Computed values

formula & space group & method & result & lab value \\
\hline
BeO₄₈Ti₁₆Zn₁₅ & No. 146 & r²SCANh & density 5.18 g/cm³; energy above competing phases 49 meV/atom & - \\
CuMg₂Sc₂ & No. 139 & DFT (r2SCAN) & density 3.24 g/cm³; energy above competing phases -2 meV/atom; cohesive energy 3.21 eV/atom; states at Fermi level 0.51 per eV per atom & - \\
O₄₈Pb₁₅ReTi₁₆ & No. 8 & DFT (r2SCAN) & density 7.61 g/cm³; energy above competing phases 56 meV/atom; cohesive energy 5.75 eV/atom; states at Fermi level 0.09 per eV per atom & - \\
CaPb31Se32 & Pm-3m & r²SCAN+rVV10 & density 8.08 g/cm³; energy above competing phases 2 meV/atom; cohesive energy 3.61 eV/atom & - \\
B2 nickel titanium & No. 221 & DFT (r2SCAN) & density 6.63 g/cm³; cohesive energy 5.00 eV/atom; states at Fermi level 1.228 per eV per atom & density 6.45 g/cm³ (austenite, typical value for wire) \\
AlLu₂Ni₂ & No. 71 & DFT-LDA & density 9.95 g/cm³; energy above competing phases -5 meV/atom; states at Fermi level 0.57 per eV per atom & - \\
AlCo₂Fe₂ & No. 139 & DFT (r2SCAN) & density 7.40 g/cm³; energy above competing phases 31 meV/atom; cohesive energy 4.76 eV/atom; states at Fermi level 0.34 per eV per atom & - \\
Zr16AlSi7 & I422 & DFT (r2SCAN) & density 5.94 g/cm³; energy above competing phases 5 meV/atom; cohesive energy 6.07 eV/atom; states at Fermi level 0.50 per eV per atom & - \\
Sc₄SeTe₄ & No. 87 & DFT (r2SCAN) & density 5.33 g/cm³; energy above competing phases 55 meV/atom; cohesive energy 4.57 eV/atom; states at Fermi level 0.61 per eV per atom & - \\
Ba₇CrO₃₆Ti₂₀ & No. 1 & r²SCAN+U & density 5.29 g/cm³; energy above competing phases 101 meV/atom & - \\
CaSn₃ & No. 221 & r²SCAN+rVV10 & density 6.29 g/cm³; energy above competing phases 16 meV/atom; cohesive energy 3.56 eV/atom; states at Fermi level 0.24 per eV per atom & density 6.01 g/cm³ (273 K) \\
CuZn2AlS4 & I-42m & r²SCAN+rVV10 & density 3.86 g/cm³; energy above competing phases 1 meV/atom; cohesive energy 3.91 eV/atom & - \\
beta-molybdenum monoboride & - & DFT (r2SCAN) & density 8.60 g/cm³; energy above competing phases 12 meV/atom; cohesive energy 6.41 eV/atom; states at Fermi level 0.43 per eV per atom & density 8.4 g/cm³ (β) \\
Mn3FeS6 & R-3 & r²SCAN+rVV10 & density 3.96 g/cm³; energy above competing phases 47 meV/atom; cohesive energy 4.19 eV/atom; states at Fermi level 0.35 per eV per atom & - \\
Mo₂O₆W & No. 136 & DFT (r2SCAN) & density 7.83 g/cm³; energy above competing phases 61 meV/atom; cohesive energy 6.08 eV/atom & - \\
zircon-type CrLuO₄ & - & r²SCAN+U & density 6.39 g/cm³; energy above competing phases -7 meV/atom & - \\